DFT results

zinc blende boron monophosphide, Ti replacing B (TiB), q = +1, Ti displaced from the lattice site after relaxation | r²SCAN | interatomic distance from Ti to each of its 3 nearest P among the neighbours of Ti and of its original site: 2.23 Å | spring constant for stretching between titanium and each of the 3 closest phosphorus atoms adjacent to it or to its initial position: 16.1 eV/Å² | interatomic distance from Ti to each of its 3 nearest B among the neighbours of Ti and of its original site: 2.60 Å | spring constant for stretching between titanium and each of the 3 closest boron atoms adjacent to it or to its initial position: 1.3 eV/Å² | Ti–P distance (4th nearest P among the neighbors of Ti and of its original site): 2.64 Å | radial force constant for the 4th shortest Ti–P contact (counting P atoms neighbouring Ti or its unrelaxed site): 3.1 eV/Å²